With r2SCAN+rVV10 with HSE06 band edges, we obtain for Fm-3m Al(110) on P42/mnm ZnF2(100), fit 3 (remark: this method failed a lab check: a barrier's change between two metals on one substrate) an n-type SBH of 0.760 eV and a p-type SBH of 5.39 eV. Calculations on a hexagonal MnAs (10$\bar{1}$0) contact on cubic GaP (110) with r2SCAN+rVV10 with HSE06 band edges (remark: this method failed a lab check: a barrier's change between two metals on one substrate) yield an n-type SBH of 1.32 eV and a p-type SBH of 0.894 eV. With r2SCAN+rVV10 with HSE06 band edges, we obtain for Fm-3m VH2(111) on Fm-3m MgO(100) (remark: this method failed a lab check: a barrier's change between two metals on one substrate) an n-type SBH of 4.08 eV and a p-type SBH of 2.61 eV. Calculations on a monoclinic TiO (20$\bar{1}$) contact on cubic CdSe (110) with r2SCAN+rVV10 with HSE06 band edges (remark: this method failed a lab check: a barrier's change between two metals on one substrate) yield an n-type SBH of -0.372 eV and a p-type SBH of 1.76 eV. With r2SCAN+rVV10 with HSE06 band edges, we obtain for a cubic ScPd$_3$ (111) contact on hexagonal AlN (11$\bar{2}$0) (remark: this method failed a lab check: a barrier's change between two metals on one substrate) an n-type SBH of 3.01 eV and a p-type SBH of 2.63 eV. With r2SCAN+rVV10 with HSE06 band edges, we obtain for a rhombohedral Pt$_3$Te$_4$ (0001) contact on rock-salt KH (100) (remark: this method failed a lab check: a barrier's change between two metals on one substrate) an n-type SBH of 3.71 eV and a p-type SBH of 0.793 eV. With r2SCAN+rVV10 with HSE06 band edges, we obtain for TiAl(101) on BeAl2O4(100) (olivine structure) an n-type SBH of 4.54 eV. Calculations on the In (101)–1L MoSSe (Se side down) interface with r2SCAN+rVV10 with HSE06 band edges (remark: this method failed a lab check: a barrier's change between two contacts, against spectra) yield an n-type SBH of 0.539 eV and a p-type SBH of 1.41 eV.